At the RPBE//rev-vdW-DF2 level, *HCOOH → *COOH + *H on CO*-precovered Ru(10-15), 8.9 CO* nm⁻² (1.35 nm² surface supercell) (remark: the layer rearranges into a higher form than its reference, and a lower one may exist; the barrier may be too high, as the path starts above the reactants' lowest state; the search may have missed a lower arrangement of the layer) shows a reverse barrier referenced to the products adsorbed separately of 0.72 eV.